Computed values

- CuFeCrO$_3$ (space group P2$_1$/m): r2SCAN+U V/N 10.9 Å^3/atom
- chalcopyrite BeSiP$_2$: DFT (r2SCAN) net spin moment 0.00 μ_B/atom
- Mo$_2$CoAs$_3$ (space group Immm): r2SCAN+rVV10 net spin moment 0.00 μ_B/atom
- Ti$_2$Pt$_3$ (space group Cmcm): DFT (r2SCAN) V/N 15.6 Å^3/atom
- Y$_2$Co$_2$Se$_5$ (space group Cm): r2SCAN+rVV10 density 5.09 g/cc, decomposition energy ΔE$_d$ (compound minus competing phases) 44 meV/atom, cohesive energy E$_c$ 4.88 eV atom⁻¹
- Na$_2$GeIrO$_6$ (space group P2$_1$/c): DFT (r2SCAN) V/N 10.2 Å^3/atom
- YScMnNiIr (space group Pmn2$_1$): DFT (r2SCAN) net spin moment 0.00 μ_B/atom
- Ga2Te (space group C2/m): r2SCAN+rVV10 density 5.49 g/cc, decomposition energy ΔE$_d$ (compound minus competing phases) 31 meV/atom, cohesive energy E$_c$ 3.10 eV atom⁻¹, total density of states (TDOS) at E$_F$ 0.11 per eV per atom